Computed values

DFT (PBEsol) run on Mn2FePtNi4 in Pmm2, -3% biaxial strain in the (010) plane finished: longest distance from Fe to its first shell of neighbours = 2.583 Å, strain normal to the (010) plane = 3.513 %
DFT (PBE) run on Fe3Mn in C2/m, +1% biaxial strain in the (001) plane (remark: doubtful) finished: longest distance from Fe to its first shell of neighbours = 2.544 Å, strain normal to the (001) plane = -0.481 %
DFT (PBEsol) run on Fe2O14P4Sr in P-1, -1.5% biaxial strain in the (001) plane (remark: not the ground state) finished: longest distance from Fe to its first shell of neighbours = 2.106 Å, strain normal to the (001) plane = 1.355 %
DFT (PBE) run on Fe2OTi4 in C2/m, +0.5% biaxial strain in the (001) plane (remark: doubtful) finished: longest distance from Fe to its first shell of neighbours = 1.926 Å, strain normal to the (001) plane = -0.456 %
DFT-LDA run on FeRuTe4 in P2/m, +2% uniaxial strain along [010] finished: longest distance from Fe to its first shell of neighbours = 2.552 Å, mean transverse strain = -0.494 %
DFT (PBE) run on Co5Fe8Pd3 in Cmm2, -3% biaxial strain in the (001) plane finished: longest distance from Fe to its first shell of neighbours = 3.087 Å, strain normal to the (001) plane = 3.256 %
DFT (PBEsol) run on FeNiB in Fmmm, +1.5% uniaxial strain along [001] finished: longest distance from Fe to its first shell of neighbours = 2.682 Å, mean transverse strain = -0.510 %
DFT (PBE) run on Cr4FeMgO8 in Imm2 finished: longest distance from Fe to its first shell of neighbours = 1.986 Å
DFT (PBE) run on RuFeTe2Se2 in P2/m, +1.5% biaxial strain in the (100) plane (remark: doubtful) finished: longest distance from Fe to its first shell of neighbours = 2.544 Å, strain normal to the (100) plane = -1.072 %
DFT (PBEsol) run on FeMoNi2P2 in Amm2, -2% biaxial strain in the (001) plane finished: longest distance from Fe to its first shell of neighbours = 2.705 Å, strain normal to the (001) plane = 2.091 %
DFT (PBEsol) run on B4Co2FeNi in Amm2 finished: longest distance from Fe to its first shell of neighbours = 2.099 Å
DFT (PBE) run on FeMnNi in Fmm2, +1% uniaxial strain along [100] finished: longest distance from Fe to its first shell of neighbours = 2.517 Å, mean transverse strain = -0.329 %
DFT (PBEsol) run on MnFe2 in Cmme finished: longest distance from Fe to its first shell of neighbours = 2.427 Å
DFT (PBE) run on FeMn3P4 in Pm, -0.75% biaxial strain in the (010) plane finished: longest distance from Fe to its first shell of neighbours = 2.349 Å, strain normal to the (010) plane = 0.851 %
DFT (PBE) run on FeNi9Pt2 in Cmmm, +1.5% biaxial strain in the (001) plane finished: longest distance from Fe to its first shell of neighbours = 2.603 Å, strain normal to the (001) plane = -1.888 %
DFT (PBE) run on BFeMo in Fmmm, +2% biaxial strain in the (001) plane finished: longest distance from Fe to its first shell of neighbours = 2.967 Å, strain normal to the (001) plane = -1.405 %